According to r2SCAN, Zn2Fe2OTe3 (112) (space group P-4m2) has an ionization potential of 4.77 eV. According to r2SCAN, M23C6-type Mo2Cr21C6 (NM calculation) has a formation energy of 0.10 eV/atom. At the r2SCAN level, the (110) surface of YMn2B6 (space group Immm) shows a work function of 3.78 eV. At the r2SCAN+rVV10 level, Cd3BeTe4 (space group I-42m) shows a formation energy of -0.49 eV/atom. At the PET-OMAD, anharmonic (SCPH), on a structure that the potential relaxed and DFT didn't level, Ca2YSe3 (space group P-3m1) (temperature: 300) shows a lowest static frequency in the superlattice at 300 K by SCPH in a learned potential of 46 cm⁻¹, a static frequency of the softest mode that doubles the cell at 300 K by SCPH in a learned potential of 46 cm⁻¹, an anharmonicity σ, with zero-point motion, at 300 K by SCPH in a learned potential of 0.22, a vibrational free energy at 300 K by SCPH in a learned potential of -28.6 meV per atom, a temperature from which it is stable by SCPH in a learned potential of 0.0 K and an anharmonicity σ, without zero-point motion, at 300 K by SCPH in a learned potential of 0.22. According to r2SCAN, Cs3CoF5 (101) (space group I4/mcm) (remark: may be polar) has a surface energy of 0.35 J/m2. At the r2SCAN level, MgRhGe2 (170) (space group Cmcm) shows a work function of 3.96 eV. At the r2SCAN level, Hf3S4 (space group Cmmm) shows a bulk modulus of 113 GPa. According to r2SCAN, Mg3ZrCu8 (space group P3m1) has a formation energy of -0.14 eV/atom. According to r2SCAN, MnNi4 (space group Cmmm) has a largest atomic moment of 3.54 μB, a magnetisation of 1.33 T, a size of the spin polarisation at Fermi level of 45 % and a lead of parallel spins over the best other order of 32 meV per magnetic atom. As measured, Ni0.8Mn0.2 (alloy) has an ordered moment of 0.98 μB (for Mn, 96 K, in 20 kOe field, neutron diffuse scattering) and a saturation moment per atom of 0.43 μB (96 K, at elevated temperature, not extrapolated to 0 K, magnetization). At the HSE06 level, CaCN2 (space group R-3m) shows a calculated least direct gap of 5.64 eV. According to r2SCAN+rVV10, Rb2MoS4 (210) (space group Pnma) has a surface energy of 0.26 J/m2. According to r2SCAN, Reuss's bound at 300 K, karrooite (MgTi2O5) has a Reuss bulk modulus at 300 K by r2SCAN of 169.0 GPa. In experiments on it, the bulk modulus is 158 GPa (karrooite, pseudobrookite type, disordered cations, isothermal, K' fixed at 4, high-pressure X-ray diffraction). At the AFQMC on the volume (with the RPA's size correction) level, KNaZn3O4 (space group Cm) shows a bulk modulus by AFQMC of 85.9 GPa, a volume by AFQMC of 13.49 Å³ per atom and a correction by AFQMC to the volume of 1.0 %. According to r2SCAN, ZrZn (110) (space group Pm-3m) has a surface energy of 1.86 J/m2. At the r2SCAN level, Fe3Zn2 (space group R-3m) shows a density of 7.19 g/cm³, an energy above competing phases of 189 meV/atom, a cohesive energy of 3.22 eV/atom and a states at Fermi level of 0.65 per eV per atom.